amorphous SiO2 film surface with an areal OH density of 4.1/nm², reaction O-H* + Ru(chd)(CO)3 → O-Ru(CO)3(chd·H)* (Ru(chd)(CO)3 = tricarbonyl(1,3-cyclohexadiene)ruthenium) at a full inhibitor layer of trimethoxy(propyl)silane (bound by Si(nPr)(OMe)3 + H* → SiC5H13O2* + CH4O; 2.8 per nm²), less one molecule per cell,, cell footprint 1.45 nm², gas pressure set to 10 Pa by transition-state theory on optB88-vdW//r2SCAN+rVV10 (remark: not checked against measurements; one patch of a glass that a learned potential made; the slab has a lower form; with estimated vibrations) => log10(k/s⁻¹) from the adsorbed state at 250 °C -2.1
Cu2O(100) with a bridging OH density of 5.6 nm⁻², as a model of the native oxide on Cu, reaction [C4H12NSi]* + Ru(tmm)(CO)3 → [C4H12NSi]Ru(tmm)(CO)2* + CO (Ru(tmm)(CO)3 = tricarbonyl(trimethylenemethane)ruthenium) at a full inhibitor layer of bis(dimethylamino)dimethylsilane (bound by SiMe2(NMe2)2 + H* → SiC4H12N* + C2H7N; 1.4 per nm²), cell footprint 1.43 nm², gas pressure set to 10 Pa by transition-state theory on HSE06-D3(BJ)//r2SCAN+rVV10 (remark: not checked against measurements; an unconfirmed saddle; with estimated vibrations) => log10(k/s⁻¹) from the adsorbed state at 250 °C -9.3
hydroxylated monoclinic ZrO2(-111), with 4.5 bridging OH per nm², reaction O-H* + Ru(PhEt)(Et-chd) → O-Ru(PhEt)(Et-chd·H)* (Ru(PhEt)(Et-chd) = (1-ethyl-1,4-cyclohexadiene)(ethylbenzene)ruthenium), 1.33 nm² cell, gas at 10 Pa by transition-state theory on optB88-vdW//r2SCAN+rVV10 (remark: r2SCAN+rVV10 missed its lab check on sticking probabilities; a lower path may exist; with estimated vibrations) => log10(k/s⁻¹) from the adsorbed state at 250 °C 0.5
clean ruthenium (0001) surface, reaction AlMe2(OiPr) → AlMe(OiPr)* + Me* (AlMe2(OiPr) = isopropoxodimethylaluminium) at a full inhibitor layer of acetic acid (bound by AcOH → C2H3O2* + ½ H2; 7.6 per nm²), less one molecule per cell,, cell footprint 1.57 nm², gas pressure set to 10 Pa by transition-state theory on optB88-vdW//r2SCAN+rVV10 (remark: not checked against measurements; from a constrained structure, not a true saddle; with estimated vibrations) => log10(k/s⁻¹) from the adsorbed state at 250 °C 3.2
amorphous Al2O3 film surface with an areal OH density of 7.2/nm², reaction O-H* + HfCl4 → O-HfCl3* + HCl at a full inhibitor layer of acetylacetone (enol) (bound by Hacac + OH* → C5H7O2* + H2O; 3.6 per nm²), cell footprint 1.11 nm², gas pressure set to 10 Pa by transition-state theory on optB88-vdW//r2SCAN+rVV10 (remark: not checked against measurements; one patch of a glass that a learned potential made; the slab has a lower form; with estimated vibrations) => log10(k/s⁻¹) from the adsorbed state at 250 °C -9.3
clean copper (111) surface, reaction Hf(OtBu)4 → Hf(OtBu)3* + OtBu* (Hf(OtBu)4 = tetrakis(tert-butoxo)hafnium) at a full inhibitor layer of ethanol (bound by EtOH → C2H5O* + ½ H2; 4.7 per nm²), cell footprint 1.48 nm², gas pressure set to 10 Pa by transition-state theory on rev-vdW-DF2//r2SCAN+rVV10 (remark: not checked against measurements; the inhibitors move aside, over an unknown barrier; with estimated vibrations) => log10(k/s⁻¹) from the adsorbed state at 250 °C -18.6
a-Si3N4 with 4.3 NH2/nm² and 4.3 NH/nm², reaction N-H* + HfCp2Cl2 → N-Hf(C5H5)Cl2* + CpH (HfCp2Cl2 = dichlorobis(cyclopentadienyl)hafnium), cell footprint 1.16 nm², gas pressure set to 10 Pa by transition-state theory on ωB97M-V//r2SCAN+rVV10 (remark: r2SCAN+rVV10 missed its lab check on sticking probabilities; a higher saddle may lie on the way; its edge-sharing tetrahedra may be unusually reactive; one patch of a glass that a learned potential made; the adsorbed and transition states count from slightly different forms of the surface; the slab has a lower form; with estimated vibrations) => log10(k/s⁻¹) from the adsorbed state at 250 °C -7.5
clean C54-TiSi2(001) surface, reaction MoCp2H2 → C10H11Mo* + H* (by C-H scission, with further changes of bonds; MoCp2H2 = bis(cyclopentadienyl)dihydridomolybdenum), cell footprint 1.57 nm², gas pressure set to 10 Pa by transition-state theory on rev-vdW-DF2//r2SCAN+rVV10 (remark: this method missed its lab check on sticking probabilities; a higher saddle may lie on the way; the adsorbed molecule has a nearly broken bond; the slab has a lower form; with estimated vibrations) => log10(k/s⁻¹) from the adsorbed state at 250 °C 10.7